Simulation summary

[PBEsol ΔSCF on r2SCAN+rVV10 geometries] Si(111) surface with each outermost Si atom capped by one Cl atom, Cl atom (bonded to Si of the surface) of reacted ClF3 (split into Cl (on Si), 2 × F (on Si) and Cl2FSi (with Cl2Si from the slab, with no bond to the surface)), surface coverage 0.87 nm⁻² (remark: other products may be lower): Cl 2p3/2 binding energy (referenced to the vacuum level of the adsorbate-free surface, calibrated to one measured line) = 204.36 eV
[harmonic transition-state theory on RPBE//rev-vdW-DF2] surface reaction HF(a) → F(a) + H(a) over Si-terminated TaSi₂(101̄2) precovered by F at 19.6 per nm², periodic surface cell of 1.53 square nanometres (remark: the surface itself rearranges; the layer rearranges into a lower form than its reference; the layer has a lower arrangement that the search missed; counts from the reactant's rearranged layer; the top may be too high, as its layer is in a higher form than the reactant's; may include a further rebuilding of the surface; a lower path, on which other bonds change too, may exist): 200 °C forward rate constant, log10(k/s⁻¹) = -10.6, 300 °C forward rate constant, log10(k/s⁻¹) = -6.5, 400 °C forward rate constant, log10(k/s⁻¹) = -3.6
[RPBE] Sn diffusion along the coincidence interface of Rh(111) with O-terminated α-quartz SiO2(0001), matched at 13:4 surface cells, rotated by 13.9°, SiO2 strained by -1.5% and -1.5% (remark: the same calculation in r2SCAN missed its lab check; an idealized interface): diffusion activation energy along [1̄01], including any defect formation = 2.35 eV, diffusion activation energy along [12̄1], including any defect formation = 2.35 eV
[LAK on r2SCAN geometries] ZnTe (F-43m) with 6.25% of the Te atoms replaced by Cl (1.1×10²¹ cm⁻³), non-SOC calculation, ordered array of charge-neutral dopants, undoped r2SCAN+rVV10 cell parameters (remark: not checked against measurements): scattering potential of the dopant for conduction electrons (product of cell volume and r.m.s. matrix element, wave vector change 1.03 Å⁻¹, 0.39 eV from the band edge) = 110 eV Å³
[HISS] interstitial O near the interface of amorphous Al2O3 on amorphous In3GaZn2O8, 2.2 Å into the amorphous Al2O3 from interface 1, bonded to 1 Al + 1 In + 1 O at charge +2, bonded to 2 Al + 1 In at charge -2 (remark: one site in one model; not converged with the cell's size; the same calculation in HSE06 missed its lab check): defect effective U parameter centered on charge state 0 = 0.73 eV
[r2SCAN+rVV10] (101) face of alpha-cristobalite (SiO₂) bearing 4.9 NH₂ groups per square nanometer, O atom (in C4H10AlO; bonded to C and Al; accepting an H bond from N) of the adsorbed product of the step N-H* + AlMe2(OiPr) → N-AlMe(OiPr)* + CH4, surface coverage 0.61 nm⁻² (remark: one of several forms of this termination; the surface is metastable, as it has a lower form; the product may have lower forms): O–C bond length = 1.42 angstrom, O–Al bond length = 1.74 angstrom, H···A hydrogen-bond length (accepted from N) = 1.88 angstrom, perpendicular height above the outermost heavy atom of the adsorbate-free substrate = 1.5 angstrom
[r2SCAN with a full core hole] gallium zinc oxide (amorphous, 1 Ga per 1 Zn), O atom (neighbours Ga at 1.88 Å (which has 5 O), Zn at 1.96 Å (5 O), Zn at 2.00 Å (4 O), Zn at 2.13 Å (5 O)), defect-free quenched configuration #3, spectral broadening 1 eV, measured ZnO peak used as the energy calibration standard (remark: such values missed their lab check; a learned potential made the glass): E_onset (O K-edge, σ = 0.25 Mb) = 532.35 eV, centre of gravity of the oxygen K-edge X-ray absorption spectrum over 528–548 eV = 538.93 eV, oxygen K-edge absorption peak energy (1st of 2 peaks) = 534.5 eV, hν at the 2nd of 2 O K-edge absorption maxima = 540.1 eV
[HSE06 on r2SCAN geometries] amorphous InGaZnO4 of low density (4.75 g/cm³), In atom (neighbours O at 2.09, 2.13, 2.20 and 2.36 Å; H at 2.02 Å; nearest metal Ga at 3.01 Å; 1.76 Å from the defect) with the most spin in its sphere at an O vacancy holding one H (charge 0; as H on metal; the missing O was bonded to 3 In; nearest metals In at 1.8 Å, In at 2.0 Å, In at 2.2 Å, Zn at 3.1 Å and Zn at 3.3 Å) (remark: a learned potential made the glass; it may ionize in a larger cell; this form is never the stable one in HSE06): spin-up minus spin-down s-electron count in the atomic PAW sphere = 0.097 electrons, p-orbital spin population in the atom's PAW sphere = 0.057 electrons, spin-up minus spin-down d occupation in the atom's PAW sphere = 0.008 electrons
[G0W0@ωB97X-D3(BJ)//ωB97X-D3(BJ)] gaseous Au(PH3), name: (phosphine)gold (remark: not checked against measurements): binding energy of occupied level 7, counted from the highest, with levels of like energy grouped = 13.8 eV, binding energy of occupied level 8, counted from the highest, with levels of like energy grouped = 14.9 eV, binding energy of occupied level 9, counted from the highest, with levels of like energy grouped = 22.1 eV
[r²SCAN] migration of B atoms through the bulk iridium lattice (remark: this method missed its lab check): activation enthalpy of diffusion, including any defect formation enthalpy = 2.40 eV
[rev-vdW-DF2] CH₃CH(CH₂)CH₃ on θ-CuAl₂(101), Al/Cu termination: net QTAIM charge on the adsorbate = -0.68 e, work function change upon adsorption at one adsorbate per 1.41 nm² = -0.14 eV, highest harmonic vibrational frequency of the adsorbate = 3000 cm⁻¹
[HISS] diamond-cubic Ge (Fd-3m), S on Ge's site next to interstitial F, net spin 1 μB at charge 0 and 0 μB at charge -1 (remark: one charge is never the lowest (negative U); it has rearranged away from the named sites; from an extrapolated curve; such values missed their lab check): E_rel (q = -1, from the q = 0 geometry) = 0.42 eV
[PBEsol on HSE06 geometries] 2H-aluminium nitride, nearest-neighbor Nᵢ–Sc_{Al} pair, charge +1, spin 1, about Cs symmetry, nucleus: Sc with 6 N at 2.02 to 2.55 Å, part of the defect, 2.14 Å from the atom with the most spin (remark: transition-metal guests' couplings missed their lab check): Fermi contact hyperfine coupling of ⁴⁵Sc = 3.22 MHz, b(⁴⁵Sc) (where A∥ = a + 2b) = 2.58 MHz
[HSE] beta-gallium sesquioxide (C2/m), nearest-neighbor V_{O}–V_{O} pair, charge +1, spin 1/2, on the O site with 3 Ga at a mean 1.91 Å and the O site with 3 Ga at a mean 1.87 Å, about C1 symmetry, nucleus: O with 4 Ga at 1.91 to 2.08 Å, 4.23 Å from the atom with the most spin (remark: this charge is never the stable one): smallest-magnitude principal value of the ¹⁷O hyperfine tensor = -33.7 MHz, ¹⁷O principal hyperfine coupling constant (middle by magnitude) = -34.2 MHz, largest-magnitude principal value of the ¹⁷O hyperfine tensor = -44.9 MHz, core-polarization contribution to the ¹⁷O isotropic hyperfine coupling constant = 2.08 MHz
[a mean-field microkinetic model on RPBE//rev-vdW-DF2 (worse than guessing on published processes)] thermal ALD of Rh on Rh(100) using CpRh(C2H4)2 followed by O₃, doses: 10 Pa for 2 s then 100 Pa for 10 s, with 5 s purges (remark: this model missed its lab check; the precursor already loosens a ligand as it lands; the model has no sink for the precursor's carbon, so any that stays limits growth; saturation is unsure, as dense layers rebuild the surface; etching; that may be false, as this functional puts deposition too far uphill; the outcome rests on a by-product's vapour pressure, which is very unsure; etching may be this functional's error): net Rh deposition per ALD cycle at 400 °C = -0.41 atoms/nm²
[binary-encounter-Bethe (BEB) theory on Hartree-Fock orbitals with an ωB97M-V threshold] gaseous YCp2Br, name: bromobis(cyclopentadienyl)yttrium (remark: not checked against measurements): kiz (Maxwellian, Te = 2 eV) = 1.3e-15 m³/s, kiz (Maxwellian, Te = 3 eV) = 8.6e-15 m³/s, kiz (Maxwellian, Te = 5 eV) = 4.8e-14 m³/s, kiz (Maxwellian, Te = 10 eV) = 2.2e-13 m³/s
[LAK on r2SCAN geometries] amorphous multicomponent oxide with In, Ga and Zn cations in a mole ratio of 5:1:3, O atom (bonded to 3 In and 1 Zn; 3.71 Å from the defect) at interstitial H (charge -1; as H on metal; nearest metals Zn at 1.7 Å, In at 1.9 Å, In at 2.7 Å, In at 3.3 Å and Ga at 3.3 Å) (remark: such values missed their lab check; a learned potential made the glass; usually not the lowest form at this charge): NQCC C_Q for ¹⁷O = 1.65 MHz
[r²SCAN] amorphous In-Ga-Zn oxide (In:Ga:Zn = 2:3:1), O atom (neighbours Ga at 1.80 Å (which has 4 O), Ga at 1.89 Å (4 O), Zn at 2.14 Å (5 O)), defect-free, quenched sample 7 (remark: not checked against measurements; a learned potential made the glass): ΔEB(O 1s, initial state) with respect to the pristine-film O average = -0.56 eV
[HSE06 at r2SCAN's lattice] corundum (aluminum(III) oxide), nearest-neighbor Si_{Al}–N_{O} pair, C1 geometry, q = -2: bond length r(N–Si) in the defect centre = 1.689 angstrom
[r2SCAN on r2SCAN+rVV10 geometries] pristine Ru(0001), C atom (bonded to H and 2 C, and to Ru of the surface; C-C 1.43 to 1.46 Å, C-surface Ru 2.22 Å) of intact adsorbed Ru(acac)3, surface coverage 0.63 nm⁻² (remark: partly dissociated, with a bond stretched by over 18%): initial-state Bader charge of C (no core hole) = -0.17 e, Bader atomic charge q(C) in the core-hole final state, hole charge counted = -1.22 e, gain in QTAIM electron population of the adsorbate due to the core hole (exaggerates the charge transfer) = 0.78
[HISS] interstitial O near the interface of amorphous Al2O3 on amorphous SiO2, 0.9 Å into the amorphous Al2O3 from interface 2, bonded to 4 Al at charge +2, bonded to 4 Al at charge -2 (remark: one site in one model; shallow levels aren't counted; a charge that is stable in HSE06 wasn't tried in r2SCAN; the defect moves or rebonds away from this site): stable charge state q at EF = EV (amorphous Al₂O₃) = 2 e, most stable charge state when EF lies at the CBM of a-Al₂O₃ = -2 e
[r2SCAN+rVV10] bare Mo(110), band of the umbrella of CH3 bonded to C (mixed with the antisymmetric deformation of CH3 bonded to C; the higher in wavenumber of 2 such; one mode per cell) at the reacting site before the step Et* → CH2=CH2* + H* (earlier: Et is adsorbed alone), 1.1 nm² cell (remark: such values missed their lab check in r2SCAN+rVV10): harmonic vibrational frequency = 1573 cm⁻¹, harmonic frequency of the deuterated isotopologue (D replacing H) = 1162 cm⁻¹
[HSE] O-vacancy defect close to the HfO₂-on-InP(001) interface (InP termination: In), 1.2 Å into the amorphous HfO2 from interface 1, the upper cation-terminated (001) face of InP against HfO2, at a site bonded to 2 Hf + 1 In (remark: one site in one model; a nearby site is lower; a lower state of another sort isn't counted; a lower structure may be missing; this method missed its lab check): E(+2/0) − EV, with EV of InP = 1.08 eV, E_CBM(InP) − ε(+2/0) = 0.24 eV, thermodynamic charge-state transition energy (+2/0) measured from the valence band top of amorphous HfO₂ = 2.82 eV, (+2/0) charge transition level below the CBM of amorphous HfO₂ = 2.73 eV
[r2SCAN+rVV10] hydroxylated monoclinic HfO₂(1̄11) surface (2.3 terminal OH/nm², 2.3 bridging OH/nm²), surface O atom (bonded to 3 Hf, and to W of the adsorbate; 1.3 Å below the adsorbate-free surface's top heavy atom) beside the adsorbed product of the step O-H* + W(NtBu)2(NMe2)2 → O-W(NtBu)2(NMe2)* + HNMe2, surface coverage 0.76 nm⁻² (remark: the product may have lower forms): d_min(O–Hf) = 2.17 angstrom, longest O-Hf bond distance = 2.24 angstrom, O–W bond length to the adsorbate = 2.18 angstrom